DFT results

crystal  space group  method  remark  energy of mixing from GaAl5As6 and InAl5As6 in the Pmm2 structure [meV/atom]
InGaAl10As12  Amm2  r²SCAN+rVV10  doubtful: it includes the strain energy of another functional's geometry  0.736